First-principles data

- cubic In2O3, Ba at the In position (BaIn), indium site of S6 point symmetry, charge q = -1, scattering from mobile carriers omitted, [defect] = 1 × 10²⁶ m⁻³: PBEsol (partly with r²SCAN force constants) + T-matrix and Boltzmann transport (remark: the same calculation in r2SCAN missed its lab check on dopants that give free carriers; the defect's scattering is probably a little low; rough, as an atom is too loosely held to be harmonic) mean phonon-defect scattering rate τ⁻¹ at 0.5 THz from the force-constant perturbation VK alone 0.044 ns⁻¹, mean phonon-defect scattering rate τ⁻¹ at 1 THz from the force-constant perturbation VK alone 1.6 ns⁻¹, mean phonon-defect scattering rate τ⁻¹ at 1.5 THz from the force-constant perturbation VK alone 17 ns⁻¹, mean phonon-defect scattering rate τ⁻¹ at 2 THz from the force-constant perturbation VK alone 25 ns⁻¹, mean phonon-defect scattering rate τ⁻¹ at 3 THz from the force-constant perturbation VK alone 60 ns⁻¹, mean phonon-defect scattering rate τ⁻¹ at 4 THz from the force-constant perturbation VK alone 56 ns⁻¹
- zinc indium gallium oxide (ZnInGaO4) (#160), Li interstitial (Li_i), ordered approximant, net defect charge +1 e, 1×10²⁶ defects/m³, e-ph scattering omitted: PBEsol (partly with r²SCAN force constants) + T-matrix and Boltzmann transport (remark: the same calculation in r2SCAN missed its lab check on dopants that give free carriers; the defect's scattering is probably a little low; the real, disordered material conducts heat much less well) mean phonon-defect scattering rate τ⁻¹ at 0.5 THz from the force-constant perturbation VK alone 0.016 ns⁻¹, mean phonon-defect scattering rate τ⁻¹ at 1 THz from the force-constant perturbation VK alone 0.26 ns⁻¹, mean phonon-defect scattering rate τ⁻¹ at 1.5 THz from the force-constant perturbation VK alone 1.7 ns⁻¹
- zinc-blende InAs (#216), H at the As position (HAs), neutral, off-site H, vacancy–interstitial-like, defect concentration 1×10²⁰ cm⁻³: PBEsol (partly with r²SCAN force constants) + T-matrix and Boltzmann transport (remark: the same calculation in r2SCAN missed its lab check; from a small supercell, whose images affect the defect strongly; the host's gap nearly or wholly closes in this functional; rough, as a distortion around the defect is nearly unstable) mean phonon-defect scattering rate τ⁻¹ at 0.5 THz from the force-constant perturbation VK alone 0.58 ns⁻¹, mean phonon-defect scattering rate τ⁻¹ at 1 THz from the force-constant perturbation VK alone 78 ns⁻¹, mean phonon-defect scattering rate τ⁻¹ at 1.5 THz from the force-constant perturbation VK alone 73 ns⁻¹, mean phonon-defect scattering rate τ⁻¹ at 2 THz from the force-constant perturbation VK alone 73 ns⁻¹
- wurtzite BeO, As at the O position (AsO), neutral charge state, 1 unpaired electron, defect concentration 1 × 10²⁰ cm⁻³: r²SCAN + T-matrix and Boltzmann transport (remark: this method missed its lab check; leaves out scattering by the defect's spin or reorientation) mean phonon-defect scattering rate τ⁻¹ at 3 THz from the force-constant perturbation VK alone 12 ns⁻¹, mean phonon-defect scattering rate τ⁻¹ at 4 THz from the force-constant perturbation VK alone 59 ns⁻¹, mean phonon-defect scattering rate τ⁻¹ at 6 THz from the force-constant perturbation VK alone 190 ns⁻¹, mean phonon-defect scattering rate τ⁻¹ at 8 THz from the force-constant perturbation VK alone 200 ns⁻¹, mean phonon-defect scattering rate τ⁻¹ at 12 THz from the force-constant perturbation VK alone 150 ns⁻¹, mean phonon-defect scattering rate τ⁻¹ at 16 THz from the force-constant perturbation VK alone 150 ns⁻¹